DFT (r2SCAN) predicts that CuIn4RhSc2 (space group Amm2) has a reflectance trough wavelength of 570 nm and a reflectivity at the dip of 46 %.
DFT (r2SCAN) predicts that PtSnSb (space group P2/m) has a reflectance trough wavelength of 630 nm and a reflectivity at the dip of 49 %.
DFT (r2SCAN) gives CrFe4Pt (space group F-43m) a reflectance trough wavelength of 530 nm and a reflectivity at the dip of 54 %.
r²SCAN+rVV10 predicts that PSr2Zn (space group Amm2) has a reflectance trough wavelength of 400 nm and a reflectivity at the dip of 30 %.
DFT (r2SCAN) gives HgNi (space group Pm-3m) a reflectance trough wavelength of 540 nm and a reflectivity at the dip of 32 %.
r²SCAN+rVV10 gives AuTe4Y5 (space group I4/m) a reflectance trough wavelength of 470 nm and a reflectivity at the dip of 25 %.
DFT (r2SCAN) predicts that CoErGa5 (space group P4/mmm) has a reflectance trough wavelength of 620 nm and a reflectivity at the dip of 51 %.
r²SCAN+U gives Sr3Fe2ZrO9 (space group P-3m1) a reflectance trough wavelength of 550 nm and a reflectivity at the dip of 10 %.
DFT (r2SCAN) gives AuCa2Cu (space group P2_1/m) a reflectance trough wavelength of 570 nm and a reflectivity at the dip of 55 %.
DFT (r2SCAN) gives Mg8Pd2Sn (space group Imm2) a reflectance trough wavelength of 670 nm and a reflectivity at the dip of 67 %.
DFT (r2SCAN) predicts that Ba3C4Ni (space group C2/m) has a reflectance trough wavelength of 620 nm and a reflectivity at the dip of 30 %.
DFT (r2SCAN) predicts that Ca2Ge4MgNi3 (space group P-4m2) has a reflectance trough wavelength of 420 nm and a reflectivity at the dip of 32 %.
DFT (r2SCAN) predicts that AlCo2Ge (space group P4/mmm) has a reflectance trough wavelength of 700 nm and a reflectivity at the dip of 38 %.
DFT (r2SCAN) predicts that CoFeHf2 (space group P4/mmm) has a reflectance trough wavelength of 720 nm and a reflectivity at the dip of 44 %.
DFT (r2SCAN) gives S2SnZr (space group P6_3/mmc) a reflectance trough wavelength of 520 nm and a reflectivity at the dip of 32 %.
DFT (r2SCAN) predicts that Sc6MnSn2 (space group P-62m) has a reflectance trough wavelength of 400 nm and a reflectivity at the dip of 37 %.